Simulation summary

- α-cristobalite SiO2(101) slab bearing 4.9 single silanols (≡Si-OH) per square nanometer of surface, band of the O-H stretch of weakly hydrogen-bonded OH bonded to Si (the higher in wavenumber of 2 such; 2 modes per cell) at the reacting site before the step O-H* + SiMe3(NEt2) → O-SiMe2(NEt2)* + CH4, cell covering 1.6 square nanometres: PBEsol (remark: such values missed their lab check in r2SCAN+rVV10) ω_harm (intensity-weighted mean) 3589 cm⁻¹